C4 Hf2 Sc3 Ti1 (space group P-3m1, #164); LDA; density: 6.88 g/cc; decomposition energy ΔE$_{d}$ (compound minus competing phases): 32 meV atom⁻¹; electronic density of states at the Fermi level N(E$_{F}$): 0.56 per eV per atom
Al1 Pt1 Sc1 (space group P6$_{3}$/mmc, #194); r2SCAN; density: 8.64 g/cc; decomposition energy ΔE$_{d}$ (compound minus competing phases): 71 meV atom⁻¹; atomisation energy per atom: 5.59 eV/atom; electronic density of states at the Fermi level N(E$_{F}$): 0.39 per eV per atom
Ac1 F48 In8 Sc7 (space group R-3, #148); r²SCAN0; density: 3.81 g/cc; decomposition energy ΔE$_{d}$ (compound minus competing phases): 25 meV atom⁻¹
Cs2BeTi3O8 (space group Pc); r2SCAN; density: 3.56 g/cc; atomisation energy per atom: 5.96 eV/atom
Be3 N3 Sc1 (space group P6$_{3}$/mmc, #194); r2SCAN; density: 3.32 g/cc; atomisation energy per atom: 5.65 eV/atom
FeGa (space group P6/mmm); r2SCAN; density: 6.98 g/cc; decomposition energy ΔE$_{d}$ (compound minus competing phases): -4 meV atom⁻¹; atomisation energy per atom: 3.87 eV/atom; electronic density of states at the Fermi level N(E$_{F}$): 0.22 per eV per atom
Ni1 O3 Sr1 (space group P6$_{3}$/mmc, #194); r²SCAN+U; density: 5.69 g/cc; decomposition energy ΔE$_{d}$ (compound minus competing phases): 93 meV atom⁻¹
Se1 Zn1 (space group P3, #143); r²SCAN+rVV10; density: 5.20 g/cc; decomposition energy ΔE$_{d}$ (compound minus competing phases): 33 meV atom⁻¹; atomisation energy per atom: 2.99 eV/atom [experimental value: Se1 Zn1 (F-43m): density 5.27 g/cm³ (300 K), cohesive energy 2.58 eV per atom (printed per chemical bond, four bonds per atom pair)]
monoclinic Ag$_{2}$CO$_{3}$; r2SCAN; density: 6.10 g/cc; decomposition energy ΔE$_{d}$ (compound minus competing phases): -83 meV atom⁻¹; atomisation energy per atom: 4.50 eV/atom [experimental value: density 6.077 g/cm³ (given as specific gravity)]
Ba2 Sn1 Te4 (space group Pbam, #55); r²SCAN+rVV10; density: 5.57 g/cc; atomisation energy per atom: 3.77 eV/atom; electronic density of states at the Fermi level N(E$_{F}$): 0.123 per eV per atom
K3GdSc2O6 (space group C2/m); r2SCAN; density: 4.36 g/cc; decomposition energy ΔE$_{d}$ (compound minus competing phases): 21 meV atom⁻¹; atomisation energy per atom: 5.61 eV/atom
O1 Zn1; r²SCAN+rVV10; density: 5.75 g/cc; decomposition energy ΔE$_{d}$ (compound minus competing phases): -951 meV atom⁻¹; atomisation energy per atom: 3.91 eV/atom [experimental value: density 5606 kg/m³ (hexagonal, 293 K), cohesive energy 728.18 kJ/mol, or 3.7735 eV per atom (enthalpy of atomisation at 298.15 K)]